[r²SCAN] BaFePdP2 (space group F222, no. 22): bulk modulus = 72 GPa
[EAM (force field)] Fe5Pt4Ni (space group P4/mmm, no. 123): bulk modulus = 194 GPa
[EAM (force field)] FeCoNi5 (space group Imm2, no. 44): bulk modulus = 170 GPa
[GGA-PBEsol] RhPd3 (space group Pmmn): bulk modulus = 209 GPa
[r²SCAN] In3BAs4 (space group Cm, no. 8): bulk modulus = 66 GPa
[PET-OMat-S (machine-learned potential)] Zr6WSb2 (space group P-62m, no. 189): bulk modulus = 108 GPa
[SevenNet-l3i5 (machine-learned potential)] Co7SnAl4 (space group P-3m1): bulk modulus = 164 GPa
[r²SCAN] Sc3Ni2Ag3 (space group P-62m): bulk modulus = 100 GPa
[HSE] Mg6S5Se (space group C2/m, no. 12): bulk modulus = 78 GPa
[MACE-MPA-0 (machine-learned potential)] Mn2Co3Ni5 (space group P4/mmm, no. 123): bulk modulus = 157 GPa
[GGA-PBEsol] AuSnSb (space group P-43m, no. 215): bulk modulus = 80 GPa
[PET-OMat-S (machine-learned potential)] CrAl3 (space group I4/mmm): bulk modulus = 109 GPa
[r²SCAN] SrMgAg2Au3 (space group C2, no. 5), on the lattice of CaMgAg2Au3: bulk modulus = 101 GPa
[rev-vdW-DF2] cubic RuSe2: bulk modulus = 146 GPa
[GGA-PBEsol] KScTe2 (space group P63/mmc, no. 194): bulk modulus = 33 GPa
[PET-OMat-S (machine-learned potential)] ScAuSnS3 (space group Cmcm): bulk modulus = 46 GPa